{"formula": "Cl₄CsFe", "sg": "Pnma", "case": "(001)-oriented surface, Cl termination above Cl and CsCl₂, from the bulk band edges", "xc": "HSE06 hybrid DFT", "electron affinity [eV]": 4.8}